DFT results

When Mg₃Co₂P₂ [#63] is calculated with r2SCAN meta-GGA, the resistivity × MFP, worst axis is 59.2 ×10⁻¹⁶ Ω m².